{"compound": "Hf0.5Zr0.5O2 with the monoclinic P21/c structure and dual cation substitution by Ca (6.25%) and Nb (12.5%)", "system": "cell and ions relaxed to zero stress, single Hf13Zr13Nb4Ca2O64 SQS cell", "method": "DFT (PBEsol)", "average clamped static dielectric constant": 20.8, "smallest principal static relative permittivity, strain-clamped": 16.7, "middle eigenvalue of the static dielectric tensor at fixed strain": 21.7, "largest principal static ε_r at constant strain": 23.9}
{"compound": "Sr-substituted polar orthorhombic Hf0.5Zr0.5O2 with Sr on 3.12% of cation sites and 1.56% of the O sites vacant to compensate it", "system": "(001) film, +3% biaxial strain, one Zr16Hf15SrO63 SQS", "method": "r²SCAN+rVV10", "remark": "not checked against measurements", "average clamped static dielectric constant": 27.8, "out-of-plane static dielectric constant at fixed strain": 29.3, "orientationally averaged ε_∞": 4.81, "ε_11^S (static, a = long axis)": 21.8, "static dielectric tensor component ε_22 at constant strain": 32.2, "low-frequency dielectric constant along [001], the polar axis, at constant strain": 29.3}
{"compound": "Gd-doped tetragonal (P42/nmc) HfO2 with Gd on 6.25% of cation sites and compensating vacancies on 1.56% of O sites", "system": "film constrained in plane to the (111) net of the polar phase, biaxially strained by +3%, own lowest-energy orientation, alloy modeled by one Hf30Gd2O63 SQS", "method": "DFT (LDA)", "remark": "the same calculation in r2SCAN+rVV10 missed its lab check; the tetragonal cell is distorted, and is tetragonal only on average", "average clamped static dielectric constant": 26.5, "out-of-plane static dielectric constant (constant strain, fourfold axis ~55° from the surface normal)": 22.2, "smallest principal static relative permittivity, strain-clamped": 20.0, "middle eigenvalue of the static dielectric tensor at fixed strain": 26.4, "largest principal static ε_r at constant strain": 33.0}
{"compound": "monoclinic P21/c Hf0.5Zr0.5O2 with 6.25% cation-site Gd doping and 1.56% of O sites vacant for charge compensation", "system": "film constrained in plane to the (111) net of the polar phase, biaxially strained by +2%, own lowest-energy orientation, alloy modeled by one Hf15Zr15Gd2O63 SQS", "method": "r²SCAN+rVV10", "remark": "not checked against measurements", "average clamped static dielectric constant": 19.4, "clamped out-of-plane static dielectric constant, long axis tilted ~55° and 2-fold axis ~55° from the film normal, the normal lying within the obtuse angle": 19.9, "orientationally averaged ε_∞": 4.80, "smallest principal static relative permittivity, strain-clamped": 16.7, "middle eigenvalue of the static dielectric tensor at fixed strain": 20.5, "largest principal static ε_r at constant strain": 21.0}
{"compound": "Pca21-phase ZrO2 with tin on 3.12% of its cation sites and charge-uncompensated vacancies on 1.56% of its O sites", "system": "cell and ions relaxed to zero stress, single Zr31SnO63 SQS cell", "method": "DFT (r2SCAN)", "remark": "not checked against measurements", "average clamped static dielectric constant": 26.4, "orientationally averaged ε_∞": 5.12, "ε_11^S (static, a = long axis)": 22.3, "static dielectric tensor component ε_22 at constant strain": 28.0, "low-frequency dielectric constant along [001], the polar axis, at constant strain": 28.8}
{"compound": "BaZrO3 perovskite", "system": "coherent (111) film at 0% biaxial strain, one P-1 domain, pseudocubic axes a, b, c from shortest to longest, 0 K, strain held constant", "method": "DFT (PBEsol)", "remark": "not checked against measurements; its symmetry isn't settled", "Tr(ε_static)/3": 55.7, "static dielectric constant perpendicular to the film": 53.8, "static relative permittivity along the a axis": 57.0, "b-axis static k value": 57.4, "static dielectric tensor component ε_cc": 52.7}
{"compound": "Cr-doped tetragonal (P42/nmc) ZrO2 with Cr on 12.5% of cation sites and compensating vacancies on 3.12% of O sites", "system": "cell and ions relaxed to zero stress, single Zr28Cr4O62 SQS cell", "method": "DFT (PBEsol)", "remark": "the same calculation in r2SCAN+rVV10 missed its lab check; the tetragonal cell is distorted, and is tetragonal only on average", "average clamped static dielectric constant": 34.9, "smallest principal static relative permittivity, strain-clamped": 24.1, "middle eigenvalue of the static dielectric tensor at fixed strain": 28.9, "largest principal static ε_r at constant strain": 51.6}
{"compound": "perovskite-type BaTiO3 in which zirconium replaces 3 of the titanium atoms in 8 formula units", "system": "one quasi-random cell, stress-free, space group Cm, pseudocubic axes a ≤ b ≤ c, single domain at 0 K and fixed strain", "method": "r²SCAN+rVV10 with PBEsol's Born charges and ε∞", "remark": "this method missed its lab check; the cell is polar, so this may be a frozen ferroelectric's response", "Tr(ε_static)/3": 47.9, "static relative permittivity along the a axis": 51.3, "b-axis static k value": 46.2, "static dielectric tensor component ε_cc": 46.2}
{"compound": "tetragonal (P42/nmc) ZrO2 with Y on 6.25% of the cation sites and compensating vacancies on 1.56% of the O sites", "system": "clamped to the polar phase's (111) plane at -3% biaxial strain, in its own lowest orientation, one quasi-random Zr30Y2O63 cell", "method": "DFT (r2SCAN)", "remark": "the same calculation in r2SCAN+rVV10 missed its lab check; the tetragonal cell is distorted, and is tetragonal only on average", "average clamped static dielectric constant": 26.6, "out-of-plane static dielectric constant (constant strain, fourfold axis ~55° from the surface normal)": 27.6, "smallest principal static relative permittivity, strain-clamped": 18.1, "middle eigenvalue of the static dielectric tensor at fixed strain": 29.8, "largest principal static ε_r at constant strain": 32.1}
{"compound": "layer-ordered aluminum-substituted HfO2 in the polar oIII phase (Pca2_1, 12.5 cat.% dopant filling consecutive cation planes in turn normal to a, compensated by V_O on 3.12% of the O sublattice)", "system": "fully relaxed Hf28Al4O62 supercell", "method": "r²SCAN+rVV10", "average clamped static dielectric constant": 22.9, "ε_11^S (static, a = long axis)": 17.8, "static dielectric tensor component ε_22 at constant strain": 23.8, "low-frequency dielectric constant along [001], the polar axis, at constant strain": 27.1}
{"compound": "Lu-substituted polar orthorhombic Hf0.5Zr0.5O2 with Lu on 12.5% of cation sites and 3.12% of the O sites vacant to compensate it", "system": "cell and ions relaxed to zero stress, single Hf14Zr14Lu4O62 SQS cell", "method": "hybrid DFT (HSE06)", "average clamped static dielectric constant": 24.0, "ε_11^S (static, a = long axis)": 19.9, "static dielectric tensor component ε_22 at constant strain": 23.7, "low-frequency dielectric constant along [001], the polar axis, at constant strain": 28.4}
{"compound": "perovskite SrHfO3 with 1 Sc for Hf and 1 F for O in 8 formula units", "system": "lowest arrangement found, stress-free, space group P1, pseudocubic axes a ≤ b ≤ c, single domain at 0 K and fixed strain", "method": "r²SCAN+rVV10 with PBEsol's Born charges and ε∞", "remark": "this method missed its lab check", "Tr(ε_static)/3": 25.6, "static relative permittivity along the a axis": 25.2, "b-axis static k value": 26.4, "static dielectric tensor component ε_cc": 25.2}